1. dissociation of adsorbed SiH3I to adsorbed SiH2I and H on Sc/Si-terminated ScSi(010) (unit cell with c < a < b): harmonic transition-state theory on rev-vdW-DF2 (remark: this method missed its lab check on barriers; the path may rise further; the barrier may be far too high, as the path may not begin at the reactant's lowest pose; it probably has a faster way to split; only an estimate, as no saddle converged) log10 of the reaction probability per collision from the gas (300 °C) 0.0
2. elementary step HCHO* → CH2* + O* over Ru(0001) in the presence of 1.3 adsorbed PhEt molecules per nm², 1.59 nm² cell, PhEt: ethylbenzene: harmonic transition-state theory on rev-vdW-DF2 (remark: this method missed its lab check on clean surfaces' barriers; any barrier to entering the layer is left out) log10 of the reaction probability per collision from the gas (300 °C, if the layer doesn't block it) -0.1
3. the reaction N2H4* → NH2NH* + H* on Mo(321) precovered with 7.2 Cl per nm², 1.11 nm² cell: harmonic transition-state theory on RPBE//rev-vdW-DF2 (remark: any barrier to entering the layer is left out) log10 of the reaction probability per collision from the gas (300 °C, if the layer doesn't block it) -4.9
4. splitting of surface-bound AlH(CH3)2 into surface-bound Al(CH3)2 and H on the Al/Ir-terminated (110) face of IrAl already carrying 7.8 CH3 adsorbates per square nanometer, 1.02 nm² cell: harmonic transition-state theory on RPBE//rev-vdW-DF2 (remark: the surface itself rearranges; the layer rearranges into a higher form than its reference, and a lower one may exist; any barrier to entering the layer is left out) log10 of the reaction probability per collision from the gas (300 °C, if the layer doesn't block it) -23.9